DFT results

rSCAN predicts that Co4HfNbSi4 (Cmmm) (+2.4% uniaxial strain along [100], other dimensions held) has a density of states N(E) averaged over approximately E_F ± 0.2 eV of 0.468 states/eV per atom. PBEsol gives In4GeS3 (I4/mmm) (+2% uniaxial strain along [100], other dimensions held) a density of states N(E) averaged over approximately E_F ± 0.2 eV of 0.256 states/eV per atom, a total energy per atom referenced to zero strain of 2.761 meV per atom and a uniaxial stress (+ tensile, − compressive) of 2.039 GPa. OFR2 predicts that AgO2Pd (Pmmm) has a density of states N(E) averaged over approximately E_F ± 0.2 eV of 0.424 states/eV per atom and a mean carrier speed at the Fermi energy of 3.291 10⁵ m/s. GAM gives Ta3W (Cmmm) a density of states N(E) averaged over approximately E_F ± 0.2 eV of 1.058 states/eV per atom, a mean carrier speed at the Fermi energy of 4.739 10⁵ m/s, an isotropically averaged Drude plasma energy of 6.890 eV and an orientationally averaged ρλ figure of merit of 6.148 10⁻¹⁶ Ω m². r2SCAN gives C3Mo2Nb3Ti (R3) a density of states N(E) averaged over approximately E_F ± 0.2 eV of 0.445 states/eV per atom. rev-vdW-DF2 predicts that ZrAuCuSn (F-43m) has a density of states N(E) averaged over approximately E_F ± 0.2 eV of 0.438 states/eV per atom. HSE06 predicts that As2Ti (P6422) (remark: doubtful) has a density of states N(E) averaged over approximately E_F ± 0.2 eV of 0.417 states/eV per atom. PBEsol gives C4HfNbTa2 (P4/mmm) a density of states N(E) averaged over approximately E_F ± 0.2 eV of 0.315 states/eV per atom, an isotropic shear modulus μ (Hill approximation) of 216.7 GPa, a Hill Young's modulus E_H of 528.0 GPa, an elastic tensor component C11 of 577.9 GPa, an elastic tensor component C12 of 224.4 GPa and an elastic tensor component C13 of 129.0 GPa. r2SCAN predicts that Ti2NbMoN2 (Imm2) has a density of states N(E) averaged over approximately E_F ± 0.2 eV of 0.850 states/eV per atom, an isotropically averaged Drude plasma energy of 2.857 eV and an orientationally averaged ρλ figure of merit of 13.61 10⁻¹⁶ Ω m². PBEsol predicts that CrTa5 (C2/m) (ε_[001] = -2%, uniaxial) has a density of states N(E) averaged over approximately E_F ± 0.2 eV of 1.217 states/eV per atom, a total energy per atom referenced to zero strain of 4.079 meV per atom and a uniaxial stress (+ tensile, − compressive) of -3.918 GPa. PBEsol predicts that SbV6Zn (Pm-3) has a density of states N(E) averaged over approximately E_F ± 0.2 eV of 1.721 states/eV per atom. HSE12 gives CoNbRuSi2 (I-4m2) (remark: doubtful: the cells may be in different spin or electronic states, so their differences needn't come from the stated change) a density of states N(E) averaged over approximately E_F ± 0.2 eV of 0.348 states/eV per atom.